First-principles data

SO2 on hydroxylated α-quartz SiO2(0001) with 9.7 geminal (Q2) silanols per nm², intact molecule, surface coverage 0.70 nm^-2 by r2SCAN+rVV10 -> minimum H-bond length, surface O-H···O (H···acceptor distance) 1.81 Å, largest S-O bond length change, adsorbed minus free molecule 0.012 Å